{"compound": "diamond-cubic germanium", "system": "Ti_i defect, M_tot = 2 μ_B at q = +2, M_tot = 3 μ_B at q = +1", "method": "DFT-r2SCAN", "remark": "one charge would lose its carrier to a band; such values missed their lab check", "Franck–Condon energy EFC in final charge state +2, from the ground-state geometry of initial charge state +1 [eV]": 0.05, "Huang–Rhys factor S for relaxation in charge state +2 from the geometry of charge state +1": 3.9, "ħΩ (charge +2, +2/+1 configuration coordinate) [meV]": 14, "Franck–Condon energy EFC in final charge state +1, from the ground-state geometry of initial charge state +2 [eV]": 0.06, "Huang–Rhys factor S for relaxation in charge state +1 from the geometry of charge state +2": 3.9, "ħΩ (charge +1, +2/+1 configuration coordinate) [meV]": 14}